Computed values

## TaNSe (001) (P2$_{1}$/c, monoclinic), 8.4 Å thick film
DFT-PBEsol results
D(E) averaged from about 0.2 eV below to about 0.2 eV above E$_{F}$: 0.112 states/eV per atom